1. the reaction MoO2Cl2* → MoO2Cl* + Cl* on Mo(321) precovered with 7.2 CO per nm², 1.11 nm² cell: optB88-vdW//rev-vdW-DF2 (remark: the same calculation in rev-vdW-DF2 missed its lab check on clean surfaces' barriers; the barrier may be too high, as the path starts above the reactants' lowest state; the surface itself rearranges; the layer rearranges into a higher form than its reference, and a lower one may exist) TS energy vs. gas-phase reactant -3.82 eV
2. Ni(CO)4* ⟶ Ni(CO)3* + CO* on Al/Ni-terminated NiAl(110) with an H areal density of 10.7 atoms per nm², periodic surface cell of 0.94 square nanometres: rev-vdW-DF2 (remark: this method missed its lab check on clean surfaces' barriers; the saddle has no imaginary mode on a rigid slab; the layer rearranges into a higher form than its reference, and a lower one may exist; any barrier to entering the layer is left out) TS energy vs. gas-phase reactant -0.37 eV
3. reaction Rh(EtCp)(chd)* → Rh(cyclo[C(CHCH3)CHCHCHCH])(chd)* + H* on Rh(111) precovered with 1.3 (EtCp) per nm², 1.57 nm² cell, chd: 1,3-cyclohexadiene: rev-vdW-DF2 (remark: this method missed its lab check on clean surfaces' barriers; any barrier to entering the layer is left out) TS energy vs. gas-phase reactant -0.77 eV
4. the reaction Ru(cymene)(tmm)* → Ru(tmm)* + cymene* on Ru(0001) precovered with 3.8 NH per nm², 1.59 nm² cell, cymene: p-cymene, tmm: trimethylenemethane: optB88-vdW//rev-vdW-DF2 (remark: the same calculation in rev-vdW-DF2 missed its lab check on clean surfaces' barriers; the path may rise further; any barrier to entering the layer is left out; only an estimate, as no saddle converged) TS energy vs. gas-phase reactant 0.23 eV
5. reaction Ir(C2H4)2(Cp)* → Ir(C2H4)(Cp)* + C2H4* on Ir(211) precovered with 7.7 CO per nm², periodic surface cell of 1.82 square nanometres: optB88-vdW//rev-vdW-DF2 (remark: the same calculation in rev-vdW-DF2 missed its lab check on clean surfaces' barriers; any barrier to entering the layer is left out) TS energy vs. gas-phase reactant -1.73 eV
6. RuH2(PF3)4* dissociation into RuH2(PF3)3* and PF3* on the Al/Ru-terminated RuAl(110) surface: optB88-vdW//rev-vdW-DF2 (remark: the same calculation in rev-vdW-DF2 missed its lab check; only an estimate, as no saddle converged) TS energy vs. gas-phase reactant -1.01 eV